clean Ir(111), ordered monolayer of the thiol C6H6S (R-SH → RS* + ½ H2, R = phenyl), 3.93 molecules per nm², 2 per cell | optB88-vdW on rev-vdW-DF2 geometries (remark: not checked against measurements; noisy by about 0.05 eV) | surface work function prior to functionalisation 5.78 eV
clean Al(111), ordered monolayer of the phosphonic acid C18H39O3P (R-PO(OH)2 → RPO3H* + ½ H2, R = octadecyl), 4.84 molecules per nm², 1 per cell | optB88-vdW on rev-vdW-DF2 geometries (remark: not checked against measurements; noisy by about 0.05 eV) | surface work function prior to functionalisation 4.26 eV